LDA (VWN) run on FeCoTe2, sheet (remark: doubtful) finished: density of states within about 0.2 eV of the Fermi level = 0.642 states/eV per atom